{"formula": "monoclinic BiInSeS2", "sg": "P2_1/m", "xc": "r²SCAN+rVV10", "volume per atom [Å3/atom]": 26.1}
{"formula": "trigonal Zr4Al2CN", "sg": "P-3m1", "xc": "r2SCAN", "volume per atom [Å3/atom]": 16.9}
{"formula": "NiIrSn2", "sg": "Pnnm", "xc": "r2SCAN", "volume per atom [Å3/atom]": 18.4}
{"formula": "RbFeOsP2", "sg": "I-4m2", "xc": "r2SCAN", "volume per atom [Å3/atom]": 20.4}
{"formula": "monoclinic Hf2Zr3TaN6 (hafnium zirconium tantalum nitride)", "sg": "C2/m", "xc": "r2SCAN", "volume per atom [Å3/atom]": 11.6}
{"formula": "orthorhombic MgPdAl intermetallic", "sg": "Imma", "xc": "r2SCAN", "volume per atom [Å3/atom]": 16.5}
{"formula": "rhombohedral KV(SO4)2", "sg": "R-3", "xc": "r²SCAN+U", "volume per atom [Å3/atom]": 13.2}
{"formula": "Ca2GaTaO6", "sg": "C2/m", "xc": "r2SCAN", "volume per atom [Å3/atom]": 11.5}
{"formula": "tetragonal BaMn2C2 (barium manganese carbide)", "sg": "I4/mmm", "xc": "r2SCAN", "volume per atom [Å3/atom]": 15.3}
{"formula": "TiCuZn6", "sg": "P4/mmm", "xc": "r2SCAN", "volume per atom [Å3/atom]": 13.9}
{"formula": "monoclinic MgNiIr2 intermetallic", "sg": "C2/m", "xc": "r2SCAN", "volume per atom [Å3/atom]": 13.8}
{"formula": "orthorhombic YAg2F5 (yttrium silver fluoride)", "sg": "Pnma", "xc": "r2SCAN", "volume per atom [Å3/atom]": 13.8}